formula & symmetry & theory & DOS near EF (about ±0.4 eV) [states/eV per atom] \\
\hline
ordered Sn0.5Ge0.5 & P63/mmc & OFR2 & 0.059 \\